DFT results

Rb2NaFeF6 (space group Fm-3m) by r²SCAN => heat of formation -2.96 eV per atom
LiOH·2H2O (space group Pm) by r2SCAN+rVV10 => volume 7.8 A^3/atom